Calculated properties

| crystal | space group | system | method | remark | result |
|---|---|---|---|---|---|
| gaseous GeClBr3 | - | name: tribromochlorogermane | binary-encounter-Bethe (BEB) theory on G0W0 levels//ωB97X-D3(BJ) | this method missed its lab check | peak total electron-impact ionization cross section 18.7 Å² |
| ruthenium metal (Ru) | No. 194 | chlorine-fluorine complex with each atom occupying its own ruthenium vacancy in an off-centre position, 96-atom supercell, d(Cl–F) = 2.94 Å, site separation 3.79 Å, no common host neighbours, Cl coordinated by 3 Ru, F by 3 Ru | RPBE on rescaled r2SCAN geometries | the same calculation in r2SCAN missed its lab check on indium's pairs in Cu and Ag; may include binding to the vacancies beside the guests | binding energy (positive if they attract) 0.226 eV |
| AuAl2 | Fm-3m | Fe on Au's site | optB86b-vdW on r2SCAN geometries | not checked against measurements | solution energy (against bulk Fe and bulk Au) 1.13 eV |
| hydroxylated (0001) slab of hexagonal La₂O₃ bearing 10.0 OH per square nanometer of surface | - | reaction O-H* + AlEt3 → O-AlEt2* + C2H6 (first ligand exchange), 1.20 nm² surface cell | HSE06-D3(BJ)//r2SCAN+rVV10 | r2SCAN+rVV10 missed its lab check on barriers | activation barrier (from the adsorbed state) 0.59 eV; transition-state energy (relative to the separated reactants) -2.06 eV; reverse barrier (from the adsorbed products) 1.87 eV |
| thermal ALD of Ti5Si3 on Si/Ti-terminated Ti5Si3(0001) from TiCpCl3, then SiH3N(CH3)2 | - | doses: 10 Pa for 2 s then 100 Pa for 10 s, with 5 s purges | a mean-field microkinetic model on RPBE//rev-vdW-DF2 (worse than guessing on published processes) | this model missed its lab check; the model has no sink for the precursor's carbon, so any that stays limits growth; no growth of Ti5Si3, with solid TiH2 favoured; that may be false, as this functional puts deposition too far uphill | net Si growth per cycle (100 °C) 0.00 atoms/nm²; net Ti growth per cycle (100 °C) 0.00 atoms/nm² |
| low quartz (SiO₂) | - | Al–Sn defect pair (Al_{Si}–Sn_{Si}), M_tot = 0 μ_B at q = -1, M_tot = 1 μ_B at q = -2 | DD-r2SCAN | the same atoms are lower as another defect; the pair isn't bound at some charges; such values missed their lab check | relaxation energy (charge -1, from the geometry of charge -2) 2.21 eV; Huang Rhys factor (charge -1, from the geometry of charge -2) 92; effective phonon energy (charge -1, along the -1/-2 configuration coordinate) 21 meV; relaxation energy (charge -2, from the geometry of charge -1) 1.81 eV; Huang Rhys factor (charge -2, from the geometry of charge -1) 56; effective phonon energy (charge -2, along the -1/-2 configuration coordinate) 28 meV |
| single Bi adatom at a close-packed step on vicinal Ta(110) | - | - | transition-state theory on PBEsol | the same calculation in r2SCAN+rVV10 missed its lab check on barriers | rate per path of hopping on the terrace (25 °C) 6.4e+06 s⁻¹; rate per path of hopping on the terrace (100 °C) 7.3e+07 s⁻¹; rate per path of hopping on the terrace (250 °C) 1.2e+09 s⁻¹; rate per path of hopping on the terrace (400 °C) 5.4e+09 s⁻¹ |
| bixbyite Sc₂O₃ | - | interstitial N (Nᵢ) diffusion, path: the lowest for long-range travel, charge +3 | PBEsol | a rival form or path lies close; not checked against measurements | migration volume (positive if pressure raises the barrier) -2.9 Å³; slope of the migration barrier with tensile biaxial strain in the (001) plane (minimum over orientations) 17 meV/%; slope of the migration barrier with tensile biaxial strain in the (001) plane (maximum over orientations) 46 meV/%; slope of the migration barrier with tensile strain under uniaxial stress along [110] (minimum over orientations) -29 meV/%; slope of the migration barrier with tensile strain under uniaxial stress along [110] (maximum over orientations) 59 meV/% |